First-principles data

CrPt3 (I4/mmm) (antiferromagnetic order between adjacent (001) planes) was studied in r2SCAN meta-GGA (remark: doubtful: it includes the strain energy of another functional's geometry), where its energy referenced to the state obtained from a ferromagnetic (FM) initial guess equals -158.2 meV per Cr atom. BaRh2Sn (P63/mmc) (-1% biaxial strain in the (10-10) plane) was studied in PET-MAD-S 1.6 (machine-learned potential), where its volume per atom equals 25.2 Å³ per atom. UAuCu4 (F-43m) (+1.6% uniaxial strain along [001]) was studied in DFT (PBEsol) (remark: not the ground state), where its volume per atom equals 14.5 Å³ per atom. LaOs2Ga2C (P4/mmm) was studied in OFR2, where its average DOS within approximately ±0.2 eV of the Fermi level equals 0.518 states/eV per atom. Within r2SCAN+D3(BJ), TeI4 (I41/amd) (+2.25% uniaxial strain along [001]) is found to have an elastic strain energy of 0.936 meV per atom and a tension-positive uniaxial stress of 0.310 GPa. Zn5In2S8 (I-4m2) was studied in PET-OMat-S+D3(BJ) (machine-learned potential), where its elastic constant C44 equals 38.23 GPa, its polycrystalline Poisson's ratio ν (Hill average) equals 0.297, its aggregate compressional wave velocity V_P equals 4.701 km s⁻¹, its speed of sound (shear waves, polycrystal) equals 2.528 km s⁻¹ and its Debye temperature from elastic constants equals 303.0 K. Al3Ga2P2As3 (Cm) was studied in r2SCAN meta-GGA, where its calculated direct band gap equals 2.172 eV. Within HSE06+D3(BJ), Nb2Sn3S10 (C2/m) (remark: doubtful: the cells may differ in a second way, such as a distortion that only some of them made, so their differences needn't come from the stated change) is found to have a calculated E_g of 0.47 eV. Within HSE06 hybrid DFT, Cu2CdGeS2Te2 (Fmm2) (+1.5% uniaxial strain along [001]) is found to have a calculated E_g of 0.83 eV. BeZn5S4Te2 (P3m1) was studied in TASK, where its m_h* (harmonic average over directions) equals 0.350 m_e. ReMo3SSe7 (Pm) was studied in r2SCAN+rVV10, where its average DOS within approximately ±0.4 eV of the Fermi level equals 0.228 states/eV per atom. ZrMn6GaSn5 (P-6m2) (with the lattice vectors of ZrMn6GaPb5) was studied in PBEsol+DMFT, where its largest screened d-shell local moment in the paramagnetic phase equals 3.455 Bohr magnetons and its maximum short-time (τ = 0) d-shell moment equals 3.623 Bohr magnetons. Within PET-MAD-S 1.6 (machine-learned potential), Fr2NiF6 (Fm-3m) is found to have a lowest optical phonon frequency at Γ (imaginary shown as negative) of 61.18 cm⁻¹. Hf2Co (I4/mcm) was studied in TPSS, where its average DOS within approximately ±0.2 eV of the Fermi level equals 1.013 states/eV per atom. Within HSE06 hybrid DFT, CdInAlSe4 (I-4) is found to have a volume per atom of 28.2 Å³ per atom. MnHg3S2Te2 (R-3m) was studied in DFT (PBEsol), where its volume per atom equals 22.7 Å³ per atom.